DFT results

HSE06 gives Ag3PdNi (P2/m) (under 16 GPa pressure) a calculated bandgap of 0.00 eV.

r2SCAN+D3(BJ)-ATM predicts that Mg2Zn2SSe3 (P3m1) (+1% uniaxial strain parallel to [11-20]) has a calculated bandgap of 2.16 eV.

PBEsol gives Ag2ZnSiSSe3 (Cm) a calculated bandgap of 0.46 eV.

HSE06 predicts that SnPbGe3Si3 (Pm) has a calculated bandgap of 0.25 eV.